DFT (r2SCAN) run on trigonal Ca4Ta2O9(0001) surface [P-3c1] finished: semilocal IP = 3.89 eV, E_vac − E_CBM (semilocal DFT) = -1.20 eV